Calculated properties

| Crystal | Space group | System | Method | Remark | Result |
|---|---|---|---|---|---|
| isolated Cd atom on defective free-standing ML 1H-WSe₂ (one V_Se, upper Se sublayer) | - | adatom site after deposition from below | r²SCAN+rVV10 | - | Bader partial charge of cadmium 0.06 e; Hirshfeld moment on Cd 0.00 Bohr magnetons; net magnetic moment (spin) 0 Bohr magnetons; closest Cd–Se distance 3.54 Å |
| N on O's site in amorphous In-Zn oxide (In:Zn = 1:2) | - | at an O site originally bonded to Zn at 1.95 Å, Zn at 2.03 Å, In at 2.12 Å, In at 2.51 Å, Fermi level at the conduction band minimum, against ½N2 and ½O2 | r²SCAN | a learned potential made the glass; not checked against measurements, and a related check on crystals missed; a single hole may be bound too weakly; one site in one model | E_form, charge state 0 4.58 eV |
| D022 Al3Nb(112) / 7.3 F atoms per nm² / D022 Al3Nb(112) junction | - | bottom-up layer sequence, 0° between close-packed rows, leads aligned with one another | RPBE | the same calculation in r2SCAN missed its lab check; an idealized interface; the parted faces rebuild; a lower structure may exist | work of separation at the weakest cut 0.95 J m-2 |
| breaking of the Ge-O bond in a cluster model of GeO₂, GeCl₃-OGeH₃, by aqueous H₂O₂ along a pathway that preserves the latter's O-O bond | - | extra explicit waters: 3, etchant: 1 M, mechanism: associative | ωB97M-V/C-PCM//B3LYP-D4 | this method missed its lab check | ΔGPC relative to isolated reactants (T = 25 °C) 41.1 kJ/mol |
| O(ads) on the Si-terminated (011) face of IrSi | - | axes b < a < c, 1.3 O atoms/nm², most stable site | rev-vdW-DF2 | - | O height above the topmost atoms of the clean surface 1.08 Å; minimum O–Si interatomic distance 1.63 Å; net charge on oxygen (Bader partitioning) -1.23 e |
| ZnGaInO₄ | P2/m | pair made of N replacing O and F replacing O (N_O–F_O), cations ordered, energetically most favourable configuration at each charge | DD-r²SCAN | the supercell may bias an open shell's anisotropy; not checked against measurements | minimum principal component of the elastic dipole tensor, charge state +1, Fermi level at the valence band maximum (positive for expansion) 4.1 eV; intermediate principal component of the defect elastic dipole in charge state +1, Fermi energy at the valence-band maximum, positive for a defect that expands the host 4.8 eV; highest principal component of the elastic dipole tensor, P_max (charge state +1, Fermi level at the valence band maximum, positive for expansion of the host) 10.6 eV |
| amorphous In-Ga-Zn oxide (In:Ga:Zn = 4:2:3) | - | O atom (bonded to 2 In, 1 Ga and 1 Zn at 1.87 to 2.30 Å), defect-free, quenched sample 6 | HSE06 on r²SCAN geometries | such values missed their lab check; a learned potential made the glass | C_Q(¹⁷O) -2.04 MHz |
| H-terminated 4H-SiC(000-1) | - | neutral Ga atom on Si's site, 0.98 nm² supercell | r²SCAN+rVV10 | a state is metallic, and so sensitive to the k-mesh | mean length of the Ga atom's bonds to the host (in the second atomic layer) 2.00 Å; mean length of the Ga atom's bonds to the host (in the fourth atomic layer) 2.00 Å; mean length of the Ga atom's bonds to the host (in the sixth atomic layer) 2.00 Å |
| CsCl-type AlNi | - | Ag replacing Ni (Ag_Ni) | RPBE | not checked against measurements | isotropic elastic dipole (positive for lattice expansion) 8.1 eV |
| gas-phase dissociation Ir(acac)(chd)⁺ → Ir(chd)⁺ + acac | - | acac: acetylacetonato, chd: 1,3-cyclohexadiene | ωB97M-V//ωB97X-D3(BJ) | not checked against measurements | dissociation energy at 0 K 4.40 eV |
| A15 Mo₃Ge | Pm-3n | r2SCAN lattice parameters and atomic positions | r²SCAN+SOC | - | areal ballistic conductance for transport normal to the (001) plane 0.814 ×10¹⁵ S/m²; areal ballistic conductance for transport normal to the (110) plane 0.770 ×10¹⁵ S/m²; areal ballistic conductance for transport normal to the (111) plane 0.770 ×10¹⁵ S/m² |
| Si monovacancy on the Y termination of CrB-type YSi(010) | - | ideal surface with the energetically preferred termination | GGA-PBEsol | the same calculation in r2SCAN missed its lab check on pure metals' adatoms; uses lower magnetic states in which it wasn't relaxed; this ideal face wouldn't be stable in equilibrium | migration barrier parallel to [001] 2.76 eV; total activation energy of diffusion (E_form + E_mig) in the [001] direction, stoichiometric crystal at 300 °C 4.67 eV; diffusion barrier Em perpendicular to [001] 3.45 eV; E_f + Em, diffusion ⊥ [001], stoichiometric, 300 °C 5.36 eV |